{"formula": "RbLa2Ti2NbO10", "sg": "No. 99", "xc": "DFT-r2SCAN", "electron effective mass [electron masses]": 0.63}
{"formula": "Pr-Rh-Sn compound PrRhSn", "sg": "No. 189", "xc": "DFT-r2SCAN", "formation energy [eV per atom]": -0.89}